| crystal | case | method | remark | result |
|---|---|---|---|---|
| single Mg-for-Ti substitution 3.1 Å under the mixed Si–Ti termination of TiSi(210) | axes b < c < a | r2SCAN+rVV10 on rescaled rev-vdW-DF2 geometries | the same calculation in rev-vdW-DF2 missed its lab check on pure metals | formation energy of substitutional Mg on the Ti site (referenced to the elemental solids) 2.26 eV; segregation energy ΔE_seg referenced to a like site 5.1 Å beneath the surface (negative values favour this site) -0.20 eV |
| Nb in place of one Ti atom in the top plane of the Si/Ti-terminated C54-TiSi2(131) surface | axes a < b < c | rev-vdW-DF2 | this method missed its lab check on pure metals | formation energy of substitutional Nb on the Ti site (referenced to the elemental solids) 0.46 eV; segregation energy ΔE_seg referenced to a like site 4.6 Å beneath the surface (negative values favour this site) 0.44 eV |
| Ru in place of one Ta atom 0.9 Å below the N-terminated ε-TaN(10-11) surface | - | RPBE on rescaled rev-vdW-DF2 geometries | the same calculation in rev-vdW-DF2 missed its lab check on pure metals | formation energy of substitutional Ru on the Ta site (referenced to the elemental solids) 1.97 eV; segregation energy ΔE_seg referenced to a like site 3.3 Å beneath the surface (negative values favour this site) -0.88 eV |
| Pd_Ru in Ru(10-11) (site depth 2.3 Å) | - | RPBE on rescaled rev-vdW-DF2 geometries | the same calculation in rev-vdW-DF2 missed its lab check on pure metals | formation energy of substitutional Pd on the Ru site (referenced to the elemental solids) 0.86 eV; segregation energy ΔE_seg referenced to a like site 4.4 Å beneath the surface (negative values favour this site) 0.32 eV |
| Si-terminated hexagonal MoSi2(10-11) with Mg in place of one Si atom in the top plane | - | RPBE on rescaled rev-vdW-DF2 geometries | the same calculation in rev-vdW-DF2 missed its lab check on pure metals | formation energy of substitutional Mg on the Si site (referenced to the elemental solids) 0.28 eV; segregation energy ΔE_seg referenced to a like site 4.5 Å beneath the surface (negative values favour this site) -1.09 eV |